Computed values

GGA-PBE run on Bi2ScAlO6 in P4/mmm, #123 finished: harmonic average of the effective mass of holes over crystal directions = 1.453 m₀
GW (G0W0 from LDA) run on K3Cl2Br in P-6m2, #187 finished: theoretical Eg (direct) = 6.932 eV
r²SCAN run on PtSn in P6_3/mmc, #194, lattice fixed to that of AuSn finished: electronic density of states near the Fermi level (within about 0.2 eV) = 0.416 states/eV per atom, mean Fermi speed = 9.112 10⁵ m/s
GGA-PBE run on Mg2Cd2Se3Te in Cm, #8 (remark: doubtful) finished: harmonic average of the effective mass of holes over crystal directions = 0.351 m₀
SevenNet-0 (machine-learned potential) run on Ta4NiAl11 in C222, #21, -2% isotropic strain within the (001) plane finished: cell volume per atom = 15 Å^3/atom
GGA-PBEsol run on Zn6S5Se in P-4m2, #115, [110] axis strained uniaxially by +4.5% finished: energy relative to the unstrained structure = 7.386 meV/atom, stress along the uniaxial loading direction (positive for tension) = 2.810 GPa
r²SCAN run on RbScTi2O6 in I-42m, #121, at 10 GPa finished: cell length a = 5.276 Å, c lattice constant = 7.787 Å, density ρ = 4.935 g cm⁻³, average nearest-neighbor distance = 2.038 Å, minimum distance from O to its nearest neighbors = 1.947 Å, maximum first-shell O–neighbour separation r_max = 2.129 Å
GGA-PBEsol run on InGaSb2 in P3m1, #156 finished: cell volume per atom = 32 Å^3/atom